Computed values

c-In₂O₃, Tc dopant on an In site, charge +2, spin 1, on the In site with 6 O at a mean 2.19 Å, about C2 symmetry, nucleus: O with 1 Tc at 1.90 Å and 3 In at 2.33 to 2.37 Å, 1.9 Å from the atom with the most spin, mean of 2 alike
functional: r2SCAN on HSE06 geometries
¹⁷O quadrupolar coupling constant C_Q: -4.81 MHz
site spin magnetisation (Voronoi-cell integration): 0.066 electrons

dissociation of gaseous MoF₅(NiPr₂) into MoF₅ and NiPr₂
functional: r2SCAN-D4//ωB97X-D3(BJ)
remark: not checked against measurements
0 K bond dissociation energy: 2.18 eV

3C-SiC, Cl dopant on a C site, charge state +2, 1 unpaired electron, free-carrier scattering neglected, defect concentration 1 × 10²⁰ cm⁻³
functional: r2SCAN + T-matrix and Boltzmann transport
remark: this method missed its lab check on dopants that give free carriers; the defect's scattering is probably a little low; leaves out scattering by the defect's spin or reorientation; may not be converged in the phonon mesh
κ_L reduction at 300 K: 52 %
additional thermal resistivity at 300 K: 2.1 m K/kW

Co solute at the fcc Ir Σ3 (112)[11̄0] STGB, taking the place of iridium atoms, 2.76 solute atoms per square nanometre
functional: PBEsol + Landauer transport
remark: the same calculation in r2SCAN missed its lab check on pure metals' clean boundaries; the functionals differ widely on the added resistance; what a magnetic solute adds depends strongly on the functional; the functionals differ on the solute's moment; may not be converged
specific resistance, ↑ spin channel only: 1.33 fΩ m²
RA_↓: 1.18 fΩ m²

4H-SiC/SiO₂ heterostructure formed on the polar faces, C atom (bonded to 4 Si at 1.91 to 1.94 Å; 3.1 Å from the defect's centre; 0.5 Å into the 4H-SiC from the interface at the C face (000-1) of 4H-SiC) at a C dangling bond (backed by three Si) with N in place of the C (charge 0; 0.9 Å into the 4H-SiC from the interface at the C face (000-1) of 4H-SiC) in a stack
functional: r2SCAN ΔSCF on HSE06 geometries
remark: atoms' shifts narrowly missed their lab check; one small model of the interface
C 1s CLS vs. the same atom with the defect absent: 0.10 eV

gaseous NCl2Br, name: bromodichloroamine
functional: binary-encounter-Bethe (BEB) theory on G0W0 levels//ωB97X-D3(BJ)
remark: not checked against measurements
electron-impact total ionization cross section (TICS) at 12 eV: 0.339 Å²
electron-impact total ionization cross section (TICS) at 15 eV: 2.00 Å²
electron-impact total ionization cross section (TICS) at 20 eV: 4.98 Å²
electron-impact total ionization cross section (TICS) at 30 eV: 8.98 Å²
electron-impact total ionization cross section (TICS) at 50 eV: 12.2 Å²
electron-impact total ionization cross section (TICS) at 70 eV: 12.7 Å²

BN (F4̄3m), defect pair of a Mg dopant on a B site and a C dopant on a B site, charge +1, spin 1/2, about Cs symmetry, nucleus: C with 4 N at 1.44 to 1.52 Å, part of the defect, 4.3 Å from the atom with the most spin
functional: r2SCAN on HSE06 geometries
remark: in a test radical the isotropic part was over 25% off the all-electron value
carbon-13 contact hyperfine coupling: -0.52 MHz
dipolar ¹³C hyperfine coupling constant T (A∥ = a_iso + 2T): 0.26 MHz

gas-phase silylation reaction W(CH₃)₆ + SiH₄ → W(SiH₃)(CH₃)₅ + CH₄
functional: ωB97X-D3(BJ)
ΔS_r(T = 298 K, P = 1 bar): 5.0 J/(mol K)
ΔZPE_rxn: 6.2 kJ mol⁻¹

H/Si₀.₅Ge₀.₅(100)-(2×1) at a coverage of one H on each dimer atom, etch step (*Ge)(*Si)GeH2 + H(g) → (*Ge)GeH3 + *Si• (H• breaking the Ge-Si back bond, from the Ge side; once the site has reacted with 1 H2), at a site with one Ge that starts bonded to H at 1.53, H at 1.54, Si at 2.39 and Ge at 2.43 Å, whose 2.39 Å bond breaks, 1.22 nm² cell
functional: r2SCAN+rVV10
remark: not checked against measurements; one random arrangement of the alloy
E(product) − E(separated reactants): -0.94 eV

wurtzite GaN (P63mc), Cd on Ga's site next to Mg on Ga's site, charge -1, spin 1/2, about Cs symmetry, nucleus: Mg with 4 N at 2.02 to 2.05 Å, part of the defect, 2.05 Å from the atom with the most spin
functional: hybrid DFT (HSE06)
remark: the isotropic part lacks core polarization
smallest-magnitude principal value of the ²⁵Mg hyperfine tensor: 2.61 MHz
²⁵Mg HFC principal component A_ii (middle in magnitude): 4.30 MHz
²⁵Mg principal hyperfine coupling constant of largest magnitude: 4.42 MHz

amorphous oxide with a metal composition of In:Ga:Zn = 1:1:2, O atom (bonded to 1 In, 1 Ga and 1 Zn; 3.50 Å from the defect) at an O vacancy holding two H (charge +2; as one H on metal and a hydroxyl; the missing O was bonded to 2 In and 2 Zn; nearest metals Zn at 1.9 Å, In at 2.2 Å, In at 2.5 Å, Zn at 2.6 Å and Ga at 3.3 Å)
functional: DFT (r2SCAN)
remark: such values missed their lab check; a learned potential made the glass
¹⁷O quadrupolar coupling constant C_Q: 5.33 MHz
asymmetry η_Q of the quadrupole coupling tensor: 0.46

amorphous GaZnO_x (Ga/Zn = 2/1), O atom (neighbours Ga at 1.87 Å (which has 4 O), Ga at 1.90 Å (4 O), Ga at 1.91 Å (4 O); 2.51 Å from the defect) at an O vacancy (charge 0; the missing O was bonded to 2 Ga and 1 Zn; nearest metals Ga at 1.6 Å, Zn at 1.8 Å, Ga at 2.3 Å, Ga at 2.5 Å and Zn at 3.4 Å)
functional: HSE06 ΔSCF on r2SCAN geometries
remark: not checked against measurements; a learned potential made the glass
O 1s XPS binding energy shift vs. the mean over O atoms in the defect-free film: 0.87 eV

rutile GeO2 (P42/mnm), Al on Ge's site next to Al on Ge's site, charge 0, spin 1, about Cs symmetry, nucleus: O with 2 Ge at 1.85 to 1.89 Å and 1 Al at 1.89 Å, 2.67 Å from the atom with the most spin, mean of 2 alike
functional: PBEsol on HSE06 geometries
remark: not a gapped ground state in this method
¹⁷O hyperfine coupling (A_xx + A_yy + A_zz)/3: -1.43 MHz
axial component of the ¹⁷O hyperfine tensor, (A∥ − A_iso)/2: -3.89 MHz
¹⁷O quadrupolar coupling constant C_Q: 5.57 MHz
site spin magnetisation (Voronoi-cell integration): 0.055 electrons

rutile SnO2 (P42/mnm), Ga on Sn's site next to Ta on Sn's site, charge +1, spin 1/2, about Cs symmetry, nucleus: Ta with 6 O at 1.90 to 2.06 Å, part of the defect, 4.83 Å from the atom with the most spin
functional: PBEsol on HSE06 geometries
remark: transition-metal guests' couplings missed their lab check; the isotropic part lacks core polarization
dipolar hyperfine coupling constant of ¹⁸¹Ta (T in A∥ = a_iso + 2T): 0.05 MHz

Si(100)-(2×1):H with one H bonded to each Si of every dimer, gain peak (mostly the antisymmetric C-H stretch of CH3 bonded to C) in the infrared difference spectrum (after less before, reacting groups only, field normal to the surface, 20 cm-1 line width) of the step Si-H* + Hf(NEt2)4 → Si-Hf(NEt2)3* + HNEt2, simulation cell of 1.2 nm²
functional: r2SCAN+rVV10
remark: the product may have lower forms
band position (harmonic approximation): 3089 cm-1

amorphous In-Ga-Zn oxide (In:Ga:Zn = 2:2:1), O atom (bonded to 1 In and 2 Ga; 2.16 Å from the defect) at interstitial H (charge -1; as a hydroxyl; nearest metals In at 2.6 Å, Ga at 2.7 Å, In at 2.8 Å, Ga at 2.8 Å and In at 2.8 Å)
functional: DFT (r2SCAN)
remark: not checked against measurements; a learned potential made the glass; metals trap two of the electrons, and in HSE06 such forms are almost never as stable as charge +1; includes a lasting rearrangement of the glass; without the cell's charged background, about 0.2 eV higher per unit of positive charge; with the core hole its sign may differ
O 1s binding energy shift without final-state effects, relative to the O average in the defect-free film: -0.05 eV
O 1s binding energy shift in the initial-state approximation, relative to the same atom without the defect: 0.12 eV